[HSE06] K4CdBi2 (space group R-3m): theoretical E_g^dir = 0.898 eV
[PBEsol+DMFT] TiVS3 (space group P21/m): long-time d-shell moment in the paramagnet (maximum over sites) = 0.687 μ_B, largest instantaneous d-shell magnetic moment = 1.954 μ_B, quasiparticle mass renormalization = 1.600
[HSE06] Cd3Hg2Se5 (space group Cm), Ag atom occupying a Cd lattice site (site 2 of 2), 1 of 9 replaced: theoretical maximum gap around the Fermi energy = 0.610 eV, theoretical electronic gap between occupied and empty levels = 0.000 eV
[optB88-vdW] Ga4Al3N7 (space group Cm): theoretical maximum gap around the Fermi energy = 2.717 eV, theoretical electronic gap between occupied and empty levels = 2.717 eV
[HSE06] Na3LiNpO5 (space group Cm): theoretical band gap E_g = 4.10 eV
[LDA] AlNbCN (space group P3m1), (11-20) surface, 8.1 Å film: near-Fermi-level density of states (DOS, window half-width ≈ 0.2 eV) = 0.282 states/eV per atom
[PBEsol] (100) Cs2SnCl2I2 surface (space group I4/mmm), film 11.1 angstroms in thickness: IP = 4.97 eV
[LDA] Hf2AlB6 (space group P6/mmm), (10-10) surface, 18.5 Å film: near-Fermi-level density of states (DOS, window half-width ≈ 0.2 eV) = 0.250 states/eV per atom
[PBEsol] Y6GaAs2, (10-10) film, about 14 Å thick (on the ordered crystal's own axes), with La for the outermost Y: work function φ = 2.78 eV
[r2SCAN] Rh3Al2Pt22 (space group P1), two dopants in close proximity: closest separation of the Al atom pair = 2.933 angstrom
[MACE-MPA-0+D3(BJ) (machine-learned potential)] Sr3ZnNb2O9 (space group P-3m1): formation enthalpy = -2.89 eV atom⁻¹
[r2SCAN] (100) Ni2InSn2 surface (space group Pmmn), film 6.6 angstroms in thickness: work function φ = 4.51 eV